First-principles data

When a P-on-Si substitution in zircon (ZrSiO4) (charge -2, spin 1/2, about C1 symmetry, nucleus: Zr with 8 O at 2.10 to 2.34 Å, 3.1 Å from the atom with the most spin) is calculated with HSE06 hybrid DFT (remark: this charge is never the stable one; the isotropic part is numerically unsure by about 3 MHz; the isotropic part lacks core polarization), the principal ⁹¹Zr hyperfine value (smallest in size) is 4.69 MHz, the principal ⁹¹Zr hyperfine value (middle in size) is 7.62 MHz and the principal ⁹¹Zr hyperfine value (largest in size) is 9.22 MHz.